First-principles data

triclinic AlGa<sub>3</sub>In<sub>2</sub>P<sub>2</sub>As<sub>4</sub> (space group P1) by MACE-MPA-0 (machine-learned potential) => cell volume per atom 24.5 Å³/atom
orthorhombic AgMgCa<sub>2</sub> (space group Cmmm) by DFT-PBEsol => cell volume per atom 27.0 Å³/atom
Mn2Fe4AlIn5 (space group I4/mmm) by HSE12 (remark: doubtful: it relaxed to a cell whose proportions differ from the given one's by over 8%) => cell volume per atom 18.1 Å³/atom
trigonal Ag<sub>2</sub>CaTe<sub>2</sub> (space group P-3m1) by DFT-r2SCAN => cell volume per atom 27.6 Å³/atom